{"compound": "SnSi5C2Ge4", "space_group": "Pm", "system": "(001) in-plane biaxial strain of -1%", "method": "WC", "remark": "doubtful", "density of states within about 0.4 eV of the Fermi energy [states/eV per atom]": 0.204}
{"compound": "W3NbS4Te4", "space_group": "P3m1", "method": "DFT-LDA", "remark": "doubtful", "density of states within about 0.4 eV of the Fermi energy [states/eV per atom]": 0.247}
{"compound": "NbWTa2S3Te3Se2", "space_group": "P3m1", "system": "(0001) in-plane biaxial strain of -3%", "method": "r²SCAN", "density of states within about 0.4 eV of the Fermi energy [states/eV per atom]": 0.662}
{"compound": "pyrite-type NiAs2", "space_group": "Pa-3", "method": "GGA-PBEsol", "density of states within about 0.4 eV of the Fermi energy [states/eV per atom]": 0.311}
{"compound": "NbPbSi2Ge4", "space_group": "Pm", "method": "r²SCAN", "density of states within about 0.4 eV of the Fermi energy [states/eV per atom]": 0.364}
{"compound": "NbMo3S8", "space_group": "Pmm2", "system": "[001] axis strained uniaxially by +3%", "method": "PBE+D3(BJ)", "density of states within about 0.4 eV of the Fermi energy [states/eV per atom]": 0.236, "elastic strain energy [meV atom⁻¹]": 9.289, "stress along the uniaxial loading direction (positive for tension) [GPa]": 5.757}
{"compound": "TaNbW2S8", "space_group": "P1", "system": "(100) in-plane biaxial strain of -3%", "method": "r2SCAN+D3(BJ)", "remark": "doubtful: the average over energy may be far from the value at the Fermi level itself, and can even change the other way", "density of states within about 0.4 eV of the Fermi energy [states/eV per atom]": 0.401}
{"compound": "Sn8C5Ge3", "space_group": "Pm", "system": "at 10 GPa", "method": "DFT-LDA", "density of states within about 0.4 eV of the Fermi energy [states/eV per atom]": 0.290}
{"compound": "Hf6CoNi3Si6", "space_group": "Cm", "method": "PW91", "density of states within about 0.4 eV of the Fermi energy [states/eV per atom]": 0.529}
{"compound": "HfZrNb2O8", "space_group": "P-4m2", "method": "MS2", "remark": "doubtful: the average over energy may be far from the value at the Fermi level itself, and can even change the other way", "density of states within about 0.4 eV of the Fermi energy [states/eV per atom]": 0.509}
{"compound": "Hf4CN2", "space_group": "Cmme", "system": "at 5 GPa", "method": "PW91", "density of states within about 0.4 eV of the Fermi energy [states/eV per atom]": 0.476}
{"compound": "YInGaSb3", "space_group": "C2/m", "method": "GGA-PBEsol", "density of states within about 0.4 eV of the Fermi energy [states/eV per atom]": 0.506}
{"compound": "Ti3NiSi8", "space_group": "Pm-3m", "system": "lattice parameters set to Co3NiSi8 values", "method": "DFT-LDA", "density of states within about 0.4 eV of the Fermi energy [states/eV per atom]": 0.575}
{"compound": "VNbO4", "space_group": "Cmmm", "system": "alternating spin-up and spin-down (010) planes", "method": "GGA-PBEsol", "density of states within about 0.4 eV of the Fermi energy [states/eV per atom]": 0.598, "largest local spin magnetic moment μ_spin [Bohr magnetons]": 1.161, "ΔE with respect to the FM-initialized state [meV per V atom]": 43.42}
{"compound": "NbW2C3", "space_group": "P63/mmc", "method": "PW91", "remark": "doubtful", "density of states within about 0.4 eV of the Fermi energy [states/eV per atom]": 0.306}
{"compound": "hexagonal Mg2Ni", "system": "(11-20) in-plane biaxial strain of -1%", "method": "GGA-PBEsol", "density of states within about 0.4 eV of the Fermi energy [states/eV per atom]": 0.481, "elastic strain energy [meV atom⁻¹]": 1.546, "mean in-plane stress σ_∥ (positive = tensile) [GPa]": -1.490}
{"compound": "SbVSe4", "space_group": "P-6m2", "system": "spin polarization neglected", "method": "PBE+D3(BJ)", "density of states within about 0.4 eV of the Fermi energy [states/eV per atom]": 0.694, "ΔE with respect to the FM-initialized state [meV per V atom]": 77.60}
{"compound": "Hf5NbCN5", "space_group": "P3m1", "method": "optB86b-vdW", "density of states within about 0.4 eV of the Fermi energy [states/eV per atom]": 0.304}
{"compound": "Au2CuGe3", "space_group": "P-3m1", "system": "(0001) in-plane biaxial strain of +1.5%", "method": "GGA-PBE", "density of states within about 0.4 eV of the Fermi energy [states/eV per atom]": 0.369, "elastic strain energy [meV atom⁻¹]": 3.288, "mean in-plane stress σ_∥ (positive = tensile) [GPa]": 1.984}
{"compound": "Fe", "space_group": "I4/mmm", "system": "-1% biaxial strain in the (001) plane", "method": "r²SCAN", "density of states within about 0.4 eV of the Fermi energy [states/eV per atom]": 1.044, "largest local spin magnetic moment μ_spin [Bohr magnetons]": 2.390, "elastic strain energy [meV atom⁻¹]": 1.092, "mean in-plane stress σ_∥ (positive = tensile) [GPa]": -2.243, "measured": "unstrained Fe (γ (fcc), Fm-3m): ordered moment 0.7 μB (for Fe, approximate, metastable γ-Fe at low temperature)"}
{"compound": "HfSiC2", "space_group": "P3m1", "system": "lattice parameters set to GeSiC2 values", "method": "GGA-PBEsol", "density of states within about 0.4 eV of the Fermi energy [states/eV per atom]": 0.389}
{"compound": "Ge3Si5C4", "space_group": "Pm", "method": "rSCAN", "density of states within about 0.4 eV of the Fermi energy [states/eV per atom]": 0.160}
{"compound": "AsMnO3", "space_group": "I4mm", "system": "lattice parameters set to SbMnO3 values", "method": "GGA-PBE", "density of states within about 0.4 eV of the Fermi energy [states/eV per atom]": 0.193, "spin polarization P close to the Fermi level [%]": 66.60, "largest local spin magnetic moment μ_spin [Bohr magnetons]": 4.387}
{"compound": "α-SnO", "space_group": "P4/nmm", "system": "started as P4/nmm", "method": "r2SCAN+rVV10", "density of states within about 0.4 eV of the Fermi energy [states/eV per atom]": 0.044, "ΔE relative to Cmce (form 1) [meV atom⁻¹]": -148.5}